Task: estimate the LDA result for As<sub>Sn</sub> in antiperovskite SnCa<sub>3</sub>O (1 of 8 replaced) (remark: doubtful).
Answer: total magnetic moment per cell 0.003 μ_B and largest local spin magnetic moment μ<sub>spin</sub> 0.000 μ_B

Task: estimate the GGA-PBEsol result for F<sub>O</sub> (6-fold site) in antiferrodistortive strontium titanium trioxide (F doping level: 4.17%) (remark: doubtful).
Answer: total magnetic moment per cell 0.414 μ_B and largest local spin magnetic moment μ<sub>spin</sub> 0.048 μ_B

Task: estimate the r²SCAN result for Se<sub>Br</sub> in hexagonal lanthanum tribromide (1 of 18 replaced).
Answer: total magnetic moment per cell 1 μ_B and largest local spin magnetic moment μ<sub>spin</sub> 0.487 μ_B

Q: What does TASK give for Ru substituting for Ta (6-fold site) in LiSrHTa2O7 (Ama2) (25% Ru)?
A: The total magnetic moment per cell is 3.001 μ_B.

Q: What does SCAN+rVV10 give for W<sub>Ca</sub> in triclinic CaGe<sub>2</sub>O<sub>5</sub> (1 of 4 replaced) (remark: doubtful: the moment doesn't fit the electron count, so bands are partly filled on this k-mesh)?
A: The total magnetic moment per cell is 3.087 μ_B and the largest local spin magnetic moment μ<sub>spin</sub> is 2.267 μ_B.

Task: estimate the N12 result for Vac<sub>Cs</sub><sup>0</sup> in CaCs<sub>2</sub>Se<sub>2</sub> (C2/c) (30 atoms per supercell) (remark: doubtful).
Answer: total magnetic moment per cell 0.111 μ_B and largest local spin magnetic moment μ<sub>spin</sub> 0.039 μ_B

Task: estimate the r2SCAN+D3(BJ) result for vanadium at the zirconium position in TiZr<sub>2</sub>Se<sub>6</sub> (P-3m1) (1 of 8 replaced) (remark: doubtful: the moment doesn't fit the electron count, so bands are partly filled on this k-mesh).
Answer: total magnetic moment per cell 1.289 μ_B and largest local spin magnetic moment μ<sub>spin</sub> 1.547 μ_B

Task: estimate the r²SCAN result for a neutral N interstitial in Ga5AlN4P2 (R3) (24-atom cell).
Answer: total magnetic moment per cell 1 μ_B and largest local spin magnetic moment μ<sub>spin</sub> 0.374 μ_B

Q: What does r²SCAN give for Cd substituting for Tl in KTl2TaSe4 (I-42m) (12.5% Cd) (remark: doubtful)?
A: The total magnetic moment per cell is 0.998 μ_B and the largest local spin magnetic moment μ<sub>spin</sub> is 0.206 μ_B.

Q: What does HSE give for Hg<sub>Al</sub> in Al<sub>2</sub>Ir<sub>3</sub>Mn (P-3m1) (1 of 12 replaced) (remark: doubtful)?
A: The total magnetic moment per cell is 26.71 μ_B.

Task: estimate the r2SCAN+D3(BJ) result for a neutral In-on-Se antisite (site 7 of 8) in In7GaSe8 (P3m1) (48-atom cell) (remark: doubtful).
Answer: total magnetic moment per cell 0.333 μ_B and largest local spin magnetic moment μ<sub>spin</sub> 0.041 μ_B

Task: estimate the HSE12s result for Sc<sub>Ba</sub><sup>0</sup> (site 2 of 2) in Fe<sub>2</sub>ScBa<sub>3</sub>O<sub>9</sub> (P-3m1) (30 atoms per supercell).
Answer: total magnetic moment per cell 15 μ_B and largest local spin magnetic moment μ<sub>spin</sub> 4.202 μ_B

Q: What does PBE0 give for Li<sub>i</sub><sup>0</sup> in AlIn<sub>5</sub>Sb<sub>6</sub> (P3m1) (36 atoms per supercell) (remark: doubtful)?
A: The total magnetic moment per cell is 0.000 μ_B and the largest local spin magnetic moment μ<sub>spin</sub> is 0.000 μ_B.

Task: estimate the PBEsol+D3(BJ) result for Te substituting for I (site 3 of 3) in CuInBrI3 (P1) (1 in 15).
Answer: total magnetic moment per cell 0.999 μ_B and largest local spin magnetic moment μ<sub>spin</sub> 0.250 μ_B

Task: estimate the GGA-PBEsol result for Sc<sub>Hf</sub> in Co<sub>3</sub>MnHf<sub>2</sub> (P6<sub>3</sub>/mmc) (1 of 12 replaced) (remark: not the ground state; doubtful).
Answer: total magnetic moment per cell 2.958 μ_B

Q: What does GGA-PBEsol give for Vac<sub>In</sub><sup>0</sup> (next to 3 As and 1 S) in In<sub>5</sub>As<sub>3</sub>S<sub>3</sub> (Pm) (33 atoms per supercell) (remark: doubtful: the moment doesn't fit the electron count, so bands are partly filled on this k-mesh)?
A: The total magnetic moment per cell is 0.527 μ_B and the largest local spin magnetic moment μ<sub>spin</sub> is 0.080 μ_B.

Q: What does GGA-PBEsol give for In<sub>Mg</sub> (4-fold site) in Zn<sub>4</sub>Mg<sub>2</sub>S<sub>5</sub>Te (P3) (1 of 6 replaced)?
A: The total magnetic moment per cell is 0.926 μ_B and the largest local spin magnetic moment μ<sub>spin</sub> is 0.216 μ_B.

Q: What does mBEEF give for S substituting for As (site 2 of 4) in Al3B3As4Sb2 (P3m1) (1 in 12) (remark: doubtful)?
A: The total magnetic moment per cell is 0.000 μ_B and the largest local spin magnetic moment μ<sub>spin</sub> is 0.000 μ_B.

Task: estimate the r²SCAN result for Se<sub>Br</sub> in NaIBr<sub>2</sub> (P6<sub>3</sub>/mmc) (1 of 16 replaced).
Answer: total magnetic moment per cell 1 μ_B and largest local spin magnetic moment μ<sub>spin</sub> 0.317 μ_B

Task: estimate the r²SCAN result for a neutral Bi vacancy in SrBi2Al2O7 (R32) (48-atom cell).
Answer: total magnetic moment per cell 3 μ_B and largest local spin magnetic moment μ<sub>spin</sub> 0.733 μ_B

Task: estimate the GGA-PBEsol result for C<sub>B</sub> in a sheet of boron monoselenide (1 of 32 replaced) (remark: doubtful).
Answer: total magnetic moment per cell 0.500 μ_B and largest local spin magnetic moment μ<sub>spin</sub> 0.089 μ_B

Q: What does PBEsol+SOC give for Ti<sub>Bi</sub> (6-fold site) in Bi<sub>2</sub>Se<sub>2</sub>ClI (P3m1) (1 of 8 replaced) (remark: doubtful: the moment doesn't fit the electron count, so bands are partly filled on this k-mesh)?
A: The total magnetic moment per cell is 0.807 μ_B, the largest local spin magnetic moment μ<sub>spin</sub> is 0.673 μ_B and the maximum absolute local orbital moment is 0.133 μ_B.

Q: What does r²SCAN give for a neutral Te vacancy (site 1 of 2) in CsCrTe2 (R3m) (28-atom cell)?
A: The total magnetic moment per cell is 23 μ_B and the largest local spin magnetic moment μ<sub>spin</sub> is 3.717 μ_B.

Task: estimate the BEEF-vdW result for Cr substituting for Si in Si (Ia-3) (1 in 64) (remark: doubtful: the moment doesn't fit the electron count, so bands are partly filled on this k-mesh).
Answer: total magnetic moment per cell 2.309 μ_B and largest local spin magnetic moment μ<sub>spin</sub> 2.519 μ_B